{"formula": "monoclinic Ca₂BeZn₃P₄", "sg": "#11", "xc": "r2SCAN meta-GGA", "volume [Å³ per atom]": 18.2}